## zinc monoxide, magnesium-vacancy pair (Mg_Zn–V_Zn), charge -1, spin 1/2, about Cs symmetry, nucleus: O with 3 Zn at 2.00 to 2.01 Å, with the most spin
DD-PBE0 on HSE06 geometries results
a_iso(¹⁷O): -53.0 MHz
¹⁷O anisotropic hfi parameter (A∥ − a)/2: -123 MHz
¹⁷O CQ: -12.7 MHz
Voronoi atomic spin population ρ: 0.836 electrons